Calculated properties

Q: What does PET-OMat-S (machine-learned potential) give for K<sub>3</sub>Ag<sub>2</sub>AuAs<sub>2</sub> [No. 12] (-2.4% biaxial strain parallel to (001))?
A: The atomic volume is 28.1 Å3/atom.